Calculated properties

formula & space group & case & method & remark & result \\
\hline
YScAgCu & P4mm & (110) surface, 9.5 Å film & HSE06 & - & computed E$_{g}$ 0.00 eV \\
MgSnN2 & Pna21 & - & MS1 & doubtful: it includes the strain energy of another functional's geometry & heat of formation -0.38 eV atom⁻¹ \\